Simulation summary

## InGa3O6 (Pna21)
r2SCAN results
net spin moment: 0.00 μB per atom

## LiMnF₄ (P2₁/c)
HSE06 results
net spin moment: 0.00 μB per atom

## Pd₃C₂ (R3̄m)
r2SCAN results
net spin moment: 0.00 μB per atom

## PbAu2O5 (P-1)
r2SCAN+rVV10 results
net spin moment: 0.00 μB per atom

## La₂MgPtSe₅ (Pnma)
r2SCAN+rVV10 results
net spin moment: 0.00 μB per atom

## NiGa₂Sb₃ (Imm2)
r2SCAN+rVV10 results
net spin moment: 0.00 μB per atom

## PtHfIrO₆ (P312)
r2SCAN results
net spin moment: 0.00 μB per atom

## NaCl-type gallium nitride
r2SCAN results
net spin moment: 0.00 μB per atom

## Y2ZrGeSe6 (C2/m)
r2SCAN+rVV10 results
net spin moment: 0.00 μB per atom

## Li2BeCl4 (I-42m)
r2SCAN results
net spin moment: 0.00 μB per atom

## Cd₂BeTe₃ (Pna2₁)
r2SCAN+rVV10 results
net spin moment: 0.00 μB per atom

## LiCa2CuSeS2 (R3m)
r2SCAN results
net spin moment: 0.00 μB per atom

## RhZrTe₄ (P6₃/mmc)
r2SCAN+rVV10 results
net spin moment: 0.00 μB per atom

## CuSc₂O₄ (P2₁/m)
r2SCAN results
net spin moment: 0.00 μB per atom

## Co₂Rh₃Be₂Al₂ (I4/mmm)
r2SCAN results
net spin moment: 0.00 μB per atom

## Ni₂Pt₇ (P3̄1m)
r2SCAN results
net spin moment: 0.00 μB per atom

## CuTiMoS₄ (Imma)
r2SCAN results
net spin moment: 0.00 μB per atom

## Li₂CoPt₆Ga₃ (I4/mmm)
r2SCAN results
net spin moment: 0.20 μB per atom

## NiNb₈Si₂Te₈ (I222)
r2SCAN+rVV10 results
net spin moment: 0.00 μB per atom

## Li₃₁Mg₈Mn₇N₂₈ (P1)
r2SCANh results
remark: the magnetic order is undecided
net spin moment: 0.16 μB per atom

## Cu₂CoSiTe₄ (I4̄2m)
r2SCAN results
net spin moment: 0.00 μB per atom

## TiCrMnC (P4/nmm)
PBEsol results
remark: the magnetic order is undecided
net spin moment: 0.00 μB per atom

## ErFeZn₂ (P1̄)
r2SCAN results
remark: 4f moments left out; the magnetic order is undecided
net spin moment: 0.66 μB per atom

## MnRu2Se5 (Pmn21)
r2SCAN+rVV10 results
net spin moment: 0.00 μB per atom

## HfI₂Br (C2/m)
r2SCAN results
net spin moment: 0.00 μB per atom

## tin carbide (P3̄m1)
r2SCAN+rVV10 results
remark: the magnetic order is undecided
net spin moment: 0.02 μB per atom

## AlSi3 (Pmma)
r2SCAN results
net spin moment: 0.00 μB per atom

## Mg2Sc2Se5 (P2/m)
r2SCAN+rVV10 results
net spin moment: 0.00 μB per atom

## Cu₃SiO₅ (Pmn2₁)
r2SCAN results
net spin moment: 0.00 μB per atom

## Zr₃C₂Sb (P6₃/mmc)
r2SCAN results
net spin moment: 0.00 μB per atom

## Ru2AgP3 (Pm)
r2SCAN+rVV10 results
net spin moment: 0.00 μB per atom

## VCrCo₂Si₂ (Pmc2₁)
r2SCAN results
net spin moment: 0.00 μB per atom